According to r2SCAN, the C<sub>Si</sub>-V<sub>Si</sub> complex in elemental silicon (charge -1, Cs symmetry, local vibrational mode: the highest of 2) has a ν<sub>harm</sub> of 785 cm⁻¹, a vibrational wavenumber in the harmonic approximation using a cell with 64 sites and a single k point of 775 cm⁻¹ and a harmonic frequency with ¹³C substituted for ¹²C at the defect C atom of 760 cm⁻¹.
At the r²SCAN+rVV10 level, the band of the rock of CH3 bonded to C (the 2nd highest in wavenumber of 3 such; 2 modes per cell) at the reacting site after the step O-H* + Hf(NEtMe)4 → O-Hf(NEtMe)3* + HNEtMe on α-cristobalite SiO2(101) with 4.9 single silanols per nm² (1.6 nm² cell) (remark: such values missed their lab check in r2SCAN+rVV10; the product may have lower forms) shows an intensity-weighted mean harmonic frequency of 894 cm⁻¹ and a harmonic band position after H → D exchange of 731 cm⁻¹.
According to r²SCAN+rVV10, the band of the scissor of NH2 bonded to Mo (one mode per cell) at the reacting site after the step N-MoCl4* + NH3 → N-MoCl3(NH2)* + HCl (earlier: MoCl5 binds at N-H and loses Cl as HCl; one surface proton had also moved) on β-Si3N4(0001) with 6.0 NH2 and 6.0 NH per nm² (1.5 nm² cell) (remark: such values missed their lab check in r2SCAN+rVV10; the product may have lower forms) has a ν̃_harm of 1514 cm⁻¹ and a harmonic band position after H → D exchange of 1131 cm⁻¹.
At the PBEsol at r²SCAN's lattice level, C on O's site next to Ca on Hf's site in monoclinic HfO2 (space group P21/c) (charge +2, at a 3-fold site of O, C1 symmetry, local vibrational mode: the highest of 2, mainly a stretch of O-C) (remark: its lab check passed, but had no case like this) shows a ν<sub>harm</sub> of 1285 cm⁻¹.